PET-OMat-S (machine-learned potential) gives Fe$_3$Pt$_2$Ni$_3$ in No. 99 a volume of 12.5 Å³/atom.

GGA-PBE predicts that Hf$_4$Zr$_3$C$_3$N$_4$ in No. 107 (+1% [100] uniaxial strain) has a volume of 12.3 Å³/atom.